Computed values

Crystal & Space group & Case & Functional & Result \\
\hline
YTaAl & #129 & - & GGA-PBEsol & density of states within about 0.2 eV of the Fermi energy 0.859 states/eV per atom; elastic stiffness constant C11 102.2 GPa; elastic stiffness constant C12 104.9 GPa; elastic stiffness constant C13 57.53 GPa; elastic stiffness constant C33 141.7 GPa; elastic stiffness constant C44 42.72 GPa \\
ScZrTi2P2 & I4mm & - & LDA & density of states within about 0.2 eV of the Fermi energy 0.684 states/eV per atom \\
Pt2Si (diplatinum silicide) & #139 & +1% uniaxial strain along [001] & r2SCAN+SOC & density of states within about 0.2 eV of the Fermi energy 0.244 states/eV per atom; average v_F 10.32 10⁵ m/s; E_strained − E_unstrained 0.885 meV per atom; uniaxial stress (tension positive) 1.889 GPa \\
CaLa3 & #187 & on the lattice of CaY3 & r²SCAN & density of states within about 0.2 eV of the Fermi energy 1.532 states/eV per atom; polarization-averaged intraband plasma energy 3.135 eV; Drude plasma frequency for light polarized in the basal plane 3.616 eV; intraband plasma frequency ω_p (E ∥ c) 1.827 eV; directionally averaged resistivity–mean free path product 15.29 10⁻¹⁶ Ω m²; resistivity–mean free path product in the basal plane 11.91 10⁻¹⁶ Ω m² \\
Lu2AsBi & #166 & -1.2% biaxial strain in the (0001) plane & WC & density of states within about 0.2 eV of the Fermi energy 0.194 states/eV per atom; average v_F 6.900 10⁵ m/s \\
BaLaZn2Ga2 & #164 & - & rMS-RPBEl & density of states within about 0.2 eV of the Fermi energy 0.381 states/eV per atom \\
NbZr2TiN4 & #25 & on the lattice of HfZr2TiN4 & HSE & density of states within about 0.2 eV of the Fermi energy 0.324 states/eV per atom \\
hexagonal close-packed aluminum & - & - & r²SCAN & density of states within about 0.2 eV of the Fermi energy 0.385 states/eV per atom; average v_F 15.34 10⁵ m/s \\